Computed values

In2O7Rh2 in Fd-3m, double counting: following, kelvin: 600
functional: r²SCAN+DMFT at 600 K
magnetic ions' share of the states at the poorer edge of the gap by DMFT, taken as 0 if there is no gap or a wide band sets it: 0.00 %